Simulation summary

KTiO(NO3)3 (P21)
functional: at 0 K, r²SCAN+rVV10
largest clamped Pockels coefficient r: 34.89 pm/V
largest clamped n³r: 163.0 pm/V
clamped n³r over the permittivity along the field in the best direction: 17.25 pm/V

Zn4Zr3TiN8 (P3m1)
functional: at 0 K, PBEsol
largest clamped Pockels coefficient r: 5.98 pm/V
largest clamped n³r: 166.8 pm/V
largest clamped n³r over the permittivity along the field: 3.49 pm/V

lanthanum orthoniobate (P2₁, monoclinic)
functional: at 0 K, r²SCAN
largest clamped Pockels coefficient r: 15.00 pm/V
clamped n³r in the best direction: 169.4 pm/V
largest clamped n³r over the permittivity along the field: 3.97 pm/V

keatite (SiO2) (P43212)
functional: at 0 K, r²SCAN
largest clamped Pockels coefficient r: 0.15 pm/V
largest clamped n³r over the permittivity along the field: 0.11 pm/V
clamped n³r in the best direction: 0.5 pm/V

KTeOF₃ (P2₁, monoclinic)
functional: at 0 K, r²SCAN
largest clamped Pockels coefficient r: 3.37 pm/V
largest clamped n³r over the permittivity along the field: 2.06 pm/V
clamped n³r in the best direction: 11.2 pm/V

Na₂AlNbO₅ (Cc, monoclinic)
functional: at 0 K, r²SCAN
largest clamped Pockels coefficient r: 28.11 pm/V
clamped n³r in the best direction: 195.2 pm/V
largest clamped n³r over the permittivity along the field: 10.28 pm/V

KAg2SbS4 (I-42m)
functional: at 0 K, r²SCAN
largest clamped Pockels coefficient r: 6.99 pm/V
largest clamped n³r: 97.4 pm/V
clamped n³r over the permittivity along the field in the best direction: 10.03 pm/V

diarsenic pentaselenide (Cc, monoclinic)
functional: at 0 K, r²SCAN+rVV10
largest clamped Pockels coefficient r: 7.09 pm/V
largest clamped n³r: 167.1 pm/V
clamped n³r over the permittivity along the field in the best direction: 16.38 pm/V